rhombohedral LN (#161), W on the Li site, growth conditions chosen to minimise the dopant's formation energy, chemical potentials of 0 eV (W) and -2.22 eV (Li) referenced to the elements | r²SCAN with HSE06 band edges (remark: not checked against measurements) | ΔE_f(q = +4) with the Fermi energy at the VBM: -13.30 eV | ΔE_f(q = +3) with the Fermi energy at the VBM: -9.70 eV | ΔE_f(q = +2) with the Fermi energy at the VBM: -6.00 eV | ΔE_f(q = +1) with the Fermi energy at the VBM: -2.18 eV | ΔE_f(q = 0) with the Fermi energy at the VBM: 1.83 eV | ΔE_f(q = -1) with the Fermi energy at the VBM: 5.80 eV
splitting of chemisorbed SiCl2CH3 into adsorbed SiClCH3 and a chlorine adatom on Si-terminated C54-type TiSi2(111) | r²SCAN+rVV10//rev-vdW-DF2 (remark: the same calculation in rev-vdW-DF2 missed its lab check) | transition-state energy relative to the adsorbed reactant: 0.16 eV
the aqueous cleavage of the Si-N bond of Si(NH2)F2-N(SiH3)2 (a cluster model of silicon nitride) by water, 3 further explicit waters, in pure water, associative path | PBE0-D3(BJ)/SMD//B3LYP-D4 (remark: this method missed its lab check; probably overstates the barrier, as another protonated group would leave first; ωB97M-V's Si-N barriers are far below those from measured etch rates) | ΔG‡ at 25 °C (maximum rise in G from the reactants or any prior minimum): 47.3 kJ mol⁻¹ | log10 of the pseudo-first-order Eyring rate constant per bond in s⁻¹ at 25 °C in pure water: 4.5
IGZO (#10), Ga antisite on the Zn site paired with interstitial O, Ga and Zn ordered in rows, charge -1, on the O site with 2 Ga at 1.89 to 1.90 Å and 2 Zn at 1.99 to 2.34 Å, atom: Zn with 6 O at 1.99 to 2.25 Å, 2.0 Å from the defect | PBEsol ΔSCF on r²SCAN geometries (remark: such values missed their lab check, which had only other elements) | change in zinc 2p binding energy from its perfect-crystal value: -0.75 eV
gas-phase protolysis Mo(CH2CHCH2)Cp(CO)2 + N2H4 → Mo(NH2NH)Cp(CO)2 + CH3CHCH2 | ωB97M-V//ωB97X-D3(BJ) (remark: this method missed its lab check on transition metals' reaction enthalpies) | heat of reaction ΔH at 298 K: 13.4 kJ mol⁻¹ | reaction Gibbs energy Δ_rG at 100 °C and 1 bar: 5.4 kJ mol⁻¹ | reaction Gibbs energy Δ_rG at 200 °C and 1 bar: 3.1 kJ mol⁻¹ | reaction Gibbs energy Δ_rG at 300 °C and 1 bar: 0.9 kJ mol⁻¹ | reaction Gibbs energy Δ_rG at 400 °C and 1 bar: -1.4 kJ mol⁻¹
amorphous HfO2 with 6.7×10¹⁴ OH/cm², reaction O-H* + HfCp(NMe2)3 → O-Hf(C5H5)(NMe2)2* + HNMe2 (HfCp(NMe2)3 = (cyclopentadienyl)tris(dimethylamido)hafnium) at a full inhibitor layer of acetylacetone (enol) (bound by Hacac + OH* → C5H7O2* + H2O; 3.3 per nm²), less one molecule per cell,, surface cell area 1.19 nm², p = 10 Pa | transition-state theory on r²SCAN+rVV10 (remark: not checked against measurements; a surface atom is drawn up, over an unknown barrier; an unconfirmed saddle; one patch of a glass that a learned potential made; with estimated vibrations) | Arrhenius activation energy for reaction from the adsorbed state (250 °C): 1.49 eV | log₁₀ of the Arrhenius prefactor for the surface reaction starting from the adsorbed state, in s⁻¹, at 250 °C: 10.6 | log10(k/s⁻¹) from the adsorbed state at 250 °C: -3.8 | lg(k_rev/s⁻¹), T = 250 °C: 10.9 | log10 of the reactive uptake coefficient at 250 °C: -16.9
slab model of the tetragonal Hf0.5Zr0.5O2 (110) surface (P42/nmc, free-standing, 8 cation layers), planes indexed in a 3.6 × 3.6 × 5.2 Å lattice, alternating hafnium and zirconium planes, 2 F replacing oxygen at each of 2 site(s) per 26 Å² per face | r²SCAN+rVV10 (remark: not checked against measurements) | total energy of the corresponding bulk phase relative to the bulk m-phase (P21/c): 94.9 meV per cation
uncovered (111) face of copper, surface Cu atom (bonded to 9 Cu, and to Cl of the adsorbate; 0.1 Å above the adsorbate-free surface's top heavy atom; one of 4 alike) beside reacted Al2Cl6 (split into Al2Cl5 (on Cu) and Cl (on Cu)), surface coverage 1.14 nm⁻² | r²SCAN on r²SCAN+rVV10 geometries (remark: other products may be lower) | Bader charge on Cu in the ground state: 0.09 e | Bader charge of Cu with the core hole (hole charge included): 0.59 e | range of initial-state Cu 2p3/2 core-level shifts among like atoms (max − min): 0.11 eV
hexagonal pentatitanium trisilicide | r²SCAN (remark: not checked against measurements) | G/A (ballistic) across (0001): 0.397 ×10¹⁵ S/m² | G/A (ballistic) across (10-10): 0.281 ×10¹⁵ S/m² | G/A (ballistic) across (11-20): 0.279 ×10¹⁵ S/m² | G/A (ballistic) across (10-11): 0.375 ×10¹⁵ S/m² | ballistic conductance per area, mean over all planes: 0.339 ×10¹⁵ S/m²
clean (10-10) surface of AlN, reacted SiH(NMe2)3 (split into C4H13N2Si (on Al and N) and C2H6N (on Al)), surface coverage 1.08 nm⁻² | r²SCAN on r²SCAN+rVV10 geometries (remark: other products may be lower) | adsorbate-induced vacuum level shift relative to the adsorbate-free surface: -0.83 eV
Os2Al3 intermetallic (#139), V_Os-V_Al divacancy | r²SCAN (remark: this method missed its lab check on diffusion in compounds; a lower path may exist; uses lower magnetic states in which it wasn't relaxed) | activation energy for migration within the ab plane: 1.71 eV | activation enthalpy of diffusion perpendicular to c, ΔH_f + ΔH_m, at stoichiometry and 300 °C: 5.12 eV | c-axis migration barrier: 3.79 eV | Q∥c (formation plus migration), stoichiometric crystal at 300 °C: 7.20 eV
β-phase ZrF4(-111), reaction Zr* + 4 F* → Zr vacancy + ZrF4(g) at a top Zr atom (originally bonded to 6 F), surface unit cell of 1.80 nm² | RPBE//r²SCAN+rVV10 (remark: not checked against measurements) | desorption energy (E_des) of the etch product: 0.52 eV
bare Mo(110) versus amorphous SiO2 with 4.1 OH per nm², initial uptake of MoCl5 after the inhibitor pentanenitrile (100 Pa; a full layer wherever it stays), precursor at 10 Pa | transition-state theory on rev-vdW-DF2//r²SCAN+rVV10 (no better than guessing on published processes) (remark: this method missed its lab check on sticking probabilities; first steps on ideal surfaces, not a film's selectivity; one patch of a glass that a learned potential made; the limits are for a further step that takes 1 s or no time; the slab has a lower form; this approach missed its lab check on selectivity; uptake on Mo(110) may be too high; uptake on SiO2 may be too low) | lower bound on the base-10 logarithm of the uptake rate on Mo(110) relative to SiO2 at 400 °C: -1.0 | lower bound on the base-10 logarithm of the uptake rate on Mo(110) relative to SiO2 at 550 °C: -3.3 | upper bound of log_10(r_Mo(110)/r_SiO2), r = uptake rate, at 400 °C: 2.5 | upper bound of log_10(r_Mo(110)/r_SiO2), r = uptake rate, at 550 °C: 2.8
a-InGaZnO (In:Ga:Zn = 1:3:6) with one O atom replaced by Cl, averaged over sites, Fermi level at E_C, chemical potentials from ½Cl2 and ½O2 | HISS (remark: a learned potential made the glass; not checked against measurements) | E_form, charge state +1: 2.23 eV
vacant O site in amorphous In–Ga–Zn oxide (In:Ga:Zn = 5:1:6) | HSE06 (remark: a learned potential made the glass; not checked against measurements) | std. dev. over samples of the long-range hopping barrier from the deepest site, charge +2: 0.19 eV
Si–O bond cleavage in Si(OSiH3)F2-OSiH3 (SiO2 cluster model) by acetic acid in aqueous solution, 3 additional explicit water molecules, 1 M etchant, associative mechanism | LC-ωPBE-D3(BJ)/SMD//B3LYP-D4 (remark: this method missed its lab check) | ΔG‡ at 25 °C (maximum rise in G from the reactants or any prior minimum): 82.4 kJ mol⁻¹ | log10 k (Eyring, per bond, k in s⁻¹, 25 °C, 1 M etchant): -1.6